Calculated properties

| formula | symmetry | system | functional | remark | result |
|---|---|---|---|---|---|
| gas-phase dissociative electron attachment e⁻ + LaH(tBu)2 → La(tBu)2⁻ (rearranged) + H | - | - | B2GP-PLYP-D3(BJ)//ωB97X-D3(BJ) | not checked against measurements | thermochemical onset at 0 K 2.18 eV |
| amorphous In-Ga mixed oxide with a molar In-to-Ga ratio of 1:5 | - | O atom (bonded to 2 Ga; to 3 Ga without the defect; 2.31 Å from the defect) at an O vacancy (charge +2; the missing O was bonded to 3 Ga; nearest metals Ga at 1.6 Å, Ga at 2.4 Å, Ga at 3.1 Å, In at 3.3 Å and Ga at 3.6 Å) | HSE06 on r2SCAN geometries | such values missed their lab check; a learned potential made the glass; includes a lasting rearrangement of the glass; the sign means little, as η is near 1 | C_Q(¹⁷O) -5.81 MHz |
| amorphous In-Ga mixed oxide with a molar In-to-Ga ratio of 2:1 | - | O atom (bonded to 3 In and 1 Ga; 3.87 Å from the defect) at an O vacancy (charge +2; the missing O was bonded to 2 In and 1 Ga; nearest metals Ga at 2.0 Å, In at 2.0 Å, In at 2.5 Å, In at 3.4 Å and In at 3.4 Å) | DFT-r2SCAN | not checked against measurements; a learned potential made the glass; without the cell's charged background, about 0.2 eV higher per unit of positive charge; with the core hole its sign may differ | initial-state O 1s core-level binding energy shift relative to the O average in the defect-free film 0.55 eV; initial-state O 1s core-level binding energy shift relative to the same atom in the defect-free structure 0.07 eV |
| clean InP(110) surface with an adsorbed Fe_2 cluster | - | lowest-energy isomer located, incl. any surface reaction | r2SCAN+rVV10 | this method missed its lab check; an atom lies within the surface; the lowest form lies wholly beneath the top layer; it reacts with the surface, and a lower structure may well be missing | binding energy per atom relative to isolated adatoms (positive = bound) 0.07 eV; excess energy per atom relative to the bulk metal 1.11 eV; cohesive energy per atom of the adsorbed cluster, including its bonding to the surface, vs. free atoms (positive = bound) 3.77 eV |
| β-Si3N4(0001) with 6.0 NH2 and 6.0 NH per nm² | - | reaction N-Ta(NH2)2(NMe2)2* + NH3 → N-Ta(NH2)3(NMe2)* + HNMe2 (co-reactant's ligand exchange; following N-H* + Ta(NMe2)5 → N-Ta(NMe2)4* + HNMe2 and then N-Ta(NMe2)4* + NH3 → N-Ta(NH2)(NMe2)3* + HNMe2 and then N-Ta(NH2)(NMe2)3* + NH3 → N-Ta(NH2)2(NMe2)2* + HNMe2; the grafted Ta is bonded to one NH of the surface), 1.50 nm² cell | r2SCAN+rVV10 | - | TS bond length of the new H-N bond 1.30 Å; TS bond length of the new Ta-N bond 2.30 Å; TS bond length of the scissile N-H bond 1.27 Å; TS bond length of the scissile Ta-N bond 2.29 Å; transition-state ν_imag (lower bound) 1069 cm-1 |
| amorphous In-Ga oxide (In:Ga = 3:1) | - | O atom (bonded to 3 In and 1 Ga; 3.21 Å from the defect) at an O vacancy (charge +2; the missing O was bonded to 3 In; nearest metals In at 2.4 Å, In at 2.6 Å, In at 2.8 Å, In at 2.8 Å and Ga at 2.9 Å) | HSE06 on r2SCAN geometries | such values missed their lab check; a learned potential made the glass | C_Q(¹⁷O) -2.32 MHz |
| N_O-H complex near the a-SiO₂/a-InGaZnO₄ interface | - | within non-crystalline InGaZnO₄, 1.1 Å from interface no. 2 | DFT-HSE06 | one site in one model; includes a wider rearrangement of the stack; the passivant doesn't stay bonded at the defect; an unsure charge correction; not checked against measurements | dissociation energy for release of a free H atom, defect charge q = +2 in both initial and final states 3.31 eV |
| TiN(111), with a full layer of NH in the places of the next N | - | band of the N-H stretch of weakly hydrogen-bonded NH bonded to three Ti (4 modes per cell) at the reacting site after the step N-H* + MoO2Cl2 → N-MoO2Cl* + HCl, 0.9 nm² cell | r2SCAN+rVV10 | such values missed their lab check in r2SCAN+rVV10; an idealized termination; the product may have lower forms | position of the band's lowest-lying mode in the harmonic approximation 3458 cm-1; max. harmonic freq. in the band 3471 cm-1 |
| monoclinic hafnia | P2₁/c | complex formed by a Sn substitutional on Hf and a Lu substitutional on Hf, charge 0, spin 1/2, about C1 symmetry, nucleus: Lu with 7 O at 2.13 to 2.39 Å, part of the defect, 4.5 Å from the atom with the most spin | DFT-HSE06 | the isotropic part lacks core polarization | principal ¹⁷⁵Lu hyperfine coupling smallest in magnitude 33.1 MHz; principal ¹⁷⁵Lu hyperfine value (middle in size) 33.6 MHz; principal ¹⁷⁵Lu hyperfine value (largest in size) 74.8 MHz |
| missing oxygen atom in amorphous In-Ga-Zn oxide with In, Ga and Zn in the atomic ratio 3:2:1 | - | - | DFT-r2SCAN | a learned potential made the glass; not checked against measurements | standard deviation across samples of the long-range diffusion barrier starting from the lowest-energy site, charge +2 0.17 eV |
| Ta(CH₃)₂(OH)Cl₂ + H₂O → Ta(CH₃)(OH)₂Cl₂ + CH₄ (gas-phase protonolysis) | - | - | r2SCAN-D4//ωB97X-D3(BJ) | the same calculation in ωB97M-V missed its lab check on transition metals' reaction enthalpies | enthalpy of reaction at 298 K -155.2 kJ/mol |
| Hf₀.₅Zr₀.₅O₂ (orthorhombic, Pca21, polar) with 6.25% of the anions replaced by S | - | zero stress, one Hf₁₆Zr₁₆O₆₀S₄ SQS supercell, coherent switching, oxygen moving across the cation planes, Pbcm pathway | DFT-r2SCAN | not checked against measurements | ferroelectric switching barrier 73.2 meV per formula unit; E_reversed − E_initial (dopants fixed in place) 2.0 meV per formula unit; ferroelectric polarization Ps along c, half of the total reversal 2P_s 54.8 μC/cm2 |
| ordered Hf₀.₅Zr₀.₅O₂ | Pc | complex formed by a Ta substitutional on Hf and a La substitutional on Zr, polar orthorhombic phase, Hf and Zr in alternate (001) planes, charge -1, spin 1/2, about C1 symmetry, nucleus: La with 8 O at 2.25 to 2.93 Å, part of the defect, 3.74 Å from the atom with the most spin | DFT-HSE06 | - | net unpaired spin inside the atomic Voronoi polyhedron 0.001 electrons |
| the aqueous cleavage of the Si-Ge bond of SiH(GeH3)(OH)-GeH3 (a cluster model of SiGe) by NH2O⁻ | - | 3 further explicit waters, etchant at 1 mol/L, associative path | LC-ωPBE-D3(BJ)/SMD//B3LYP-D4 | this method missed its lab check | Gibbs free energy of the product complex relative to the separated reactants at 25 °C -81.9 kJ/mol |
| aqueous conversion of [Hg(C2H3N3)2(H2O)3]²⁺ (distorted square pyramidal, singlet, ligand bound by 2 ring N, protonated at ring N ×2) to [Hg(C2H3N3)2(H2O)]²⁺ (T-shaped, singlet, ligand bound by 2 ring N, protonated at ring N ×2) | - | balanced by liquid water; ligand, in any protonation state: 1,2,4-triazole | r2SCAN-D4/SMD//B3LYP-D4 with no outer waters | not checked against measurements; a structure keeps a stray imaginary mode | standard Gibbs free energy change at 25 °C -3.2 kJ/mol |
| reaction Ir(EtCp)(CO)2* + O* → Ir(EtCp)(CO)* + CO2* on Ir(111) | - | - | harmonic transition-state theory on r2SCAN+rVV10//rev-vdW-DF2 | the same calculation in rev-vdW-DF2 missed its lab check on barriers; an adsorbate's ring lies on the surface, and has nearly left its metal; only an estimate, as no saddle converged | log₁₀(k1/s⁻¹), forward step, per site with θ = 1 for each adsorbed reactant, T = 200 °C 6.3; log₁₀(k1/s⁻¹), forward step, per site with θ = 1 for each adsorbed reactant, T = 300 °C 7.6; log₁₀(k1/s⁻¹), forward step, per site with θ = 1 for each adsorbed reactant, T = 400 °C 8.6 |
| rutile magnesium fluoride | P4₂/mnm | interstitial Ru atom, μi = μi(pure element) for every species | DFT-HSE06 | a lower state may be missing; a hybrid suits this metal reservoir poorly; not checked against measurements | ΔHf (EF = E_VBM + Eg/2) 5.83 eV; stable charge state q at midgap EF 2 e; E_f(q = +4, EF = E_VBM) -7.38 eV; E_f(q = +3, EF = E_VBM) -6.61 eV; E_f(q = +2, EF = E_VBM) -3.64 eV; E_f(q = +1, EF = E_VBM) 1.48 eV |
| gas-phase protolysis Rh(EtCp)(cod) + HCOOH → Rh(HCOO)(cod) + EtCpH | - | EtCpH: 1-ethylcyclopentadiene, cod: 1,5-cyclooctadiene | ωB97X-D3(BJ) | - | activation entropy at 298 K and 1 bar relative to the separated reactants on the singlet surface -172.6 J/(mol K); zero-point energy correction to the activation enthalpy from separated reactants (singlet pathway) -11.0 kJ/mol |
| In-Ga-Zn oxide (amorphous, 1:4:1 metal atomic ratio) | - | O atom (neighbours Ga at 1.96 Å (which has 5 O), Ga at 1.96 Å (5 O), In at 2.22 Å (5 O)), pristine, quenched model 1, 1 eV broadening, energies calibrated against the measured ZnO peak | LAK with a full core hole on r2SCAN geometries | not checked against measurements; a learned potential made the glass | σ_peak (O K-edge absorption, 1st of 3 peaks) 1.03 Mb; X-ray absorption cross-section σ at the 2nd of 3 O K-edge peaks 0.71 Mb; absolute height of the 3rd of 3 oxygen K-edge absorption peaks 0.71 Mb |
| monoclinic gallium(III) oxide | - | Be substitutional on Ga, charge state 0, total spin 1/2, Ga site with CN = 4 (avg. Ga–O 1.84 Å), point group ≈ Cs | PBEsol on HSE06 geometries | - | total spin population on the Be atoms -0.01 electrons; total spin population on the Ga atoms -0.02 electrons; total spin population on the O atoms 1.02 electrons |
| hafnium | P6₃/mmc | vacancy-mediated migration of Mn, occupying the Hf lattice site, associated with a missing Hf atom | DFT-r2SCAN | not checked against measurements | barrier to migration parallel to the (001) plane 1.01 eV; upper limit on the migration energy for diffusion in all three dimensions 1.11 eV; highest saddle-point energy for solute jumps, relative to the most stable solute–vacancy pair 1.01 eV; Eb(solute–vacancy), with Eb > 0 for attraction 0.00 eV |
| amorphous SiO₂ with 4.1 OH groups/nm² | - | Al atom (in AlBr; bonded to Br, and to 3 O of the surface) of the adsorbed product of the step O-H* + O-AlBr2* → (O)2AlBr* + HBr (earlier: AlBr3 monomer binds at O-H and loses Br as HBr), at a coverage of 0.69/nm² | PBEsol ΔSCF on r2SCAN+rVV10 geometries | its lab check passed, but had no case like this; one small patch, and a learned potential made the glass; the surface is metastable, as it has a lower form; its calibration, in a metal, may not carry over; the product may have lower forms | BE(Al 2p3/2) relative to E_vac of the surface prior to adsorption (single-line experimental calibration) 80.67 eV |
| wurtzite AlN | P63mc | B on Al's site next to Ge on Al's site, charge 0, spin 1/2, about C1 symmetry, nucleus: N with 3 Al at 1.88 to 1.90 Å and 1 Ge at 1.95 Å, 1.95 Å from the atom with the most spin | r2SCAN on HSE06 geometries | this charge is never the stable one | CQ(¹⁴N) 1.58 MHz; net unpaired spin inside the atomic Voronoi polyhedron 0.067 electrons |
| single Na_ad on bare, dimerized Si(100) (buckled, p(2×2)) | - | - | DFT-PBEsol | the same calculation in r2SCAN+rVV10 missed its lab check on metal adatoms; probably depends on the cell's size | adatom binding energy relative to the free atom (negative = bound) -2.286 eV |